Formula & Symmetry & Case & Functional & Remark & Result \\
\hline
SnSi4Ge5 & R3m & - & PET-OMat-S (machine-learned potential) & - & volume 23.4 Å³/atom \\
ordered Mg$_{0.5}$Zn$_{0.5}$Te & P$\bar{4}$m2, No. 115 & under biaxial strain of +2% in the (001) plane & DFT (PBEsol) & without LO-TO splitting & top optical phonon 264 cm-1 \\